Computed values

With DFT-r2SCAN, we obtain for B on As's site in zinc-blende AlAs [F-43m] (neutral, 2 unpaired electrons) (remark: rough, as its electronic state depends on the k-points) a B off-site displacement Δr of 0.08 angstrom.